First-principles data

With DFT (r2SCAN), we obtain for Cl1 N2 Sr2 (C2/c) a mean bond length at the Sr site for 5-fold coordination of 2.628 Å.

Calculations on Bi1 O6 Sr2 Ta1 (C2/m) with DFT (r2SCAN) yield a mean bond length at the Sr site for 5-fold coordination of 2.563 Å.

With hybrid DFT (HSE06), we obtain for BaSrScSbO6 (Cm) a mean bond length at the Sr site for 5-fold coordination of 2.743 Å and a mean bond length at the Ba site for 5-fold coordination of 2.797 Å.